Calculated properties

- BeZnTe2 in I-42d: HSE06 calculated least direct gap 2.83 eV, calculated band gap with spin-orbit coupling 2.47 eV
- VCu3Te2Se2 in Cmm2: HSE06 calculated least direct gap 1.56 eV, calculated band gap with spin-orbit coupling 1.18 eV
- Na2Ba6Nb2O17P2 in P-3m1: HSE06 calculated least direct gap 4.75 eV, calculated band gap with spin-orbit coupling 4.74 eV, density 5.39 g/cm³, energy above competing phases -27 meV/atom
- ZrY2O5 in P21/c: PBE0 calculated least direct gap 6.34 eV, density 5.43 g/cm³, energy above competing phases 56 meV/atom
- PaLaBa2O6 in Fm-3m: HSE06 calculated least direct gap 5.02 eV, calculated band gap with spin-orbit coupling 4.62 eV
- AlBaH5 in Pmn21: HSE06 calculated least direct gap 4.48 eV, calculated band gap with spin-orbit coupling 4.11 eV
- SnGa2MgN4 in Pmn21: HSE06 calculated least direct gap 2.56 eV, calculated band gap with spin-orbit coupling 2.56 eV
- HfMo2O8 in C2/m: HSE06 calculated least direct gap 4.52 eV
- AsTeS5 in P1: HSE06 calculated least direct gap 2.34 eV, calculated band gap with spin-orbit coupling 2.26 eV
- CS14 in R-3m: HSE06 calculated least direct gap 3.50 eV
- CaB2C6 in Cmcm: HSE06 calculated least direct gap 1.06 eV
- MnN2O6 in Pa-3: HSE06+D3 calculated least direct gap 4.52 eV, density 2.65 g/cm³, energy above competing phases -62 meV/atom; vs measured: MnN2O6 (orthorhombic): density 2.2 g/cm³ (298 K)
- Zn2SnSiN4 in Pc: HSE06 calculated least direct gap 3.00 eV
- Li2Nb4O11 in Cc, no spin: r2SCANh calculated least direct gap 4.45 eV, density 4.53 g/cm³
- ZnGaAlO4 in Imma: HSE06 calculated least direct gap 5.17 eV, calculated band gap with spin-orbit coupling 5.09 eV, density 5.43 g/cm³, energy above competing phases 7 meV/atom
- Bi2Ge2O7 in C2/m: HSE06 calculated least direct gap 3.16 eV, calculated band gap with spin-orbit coupling 2.77 eV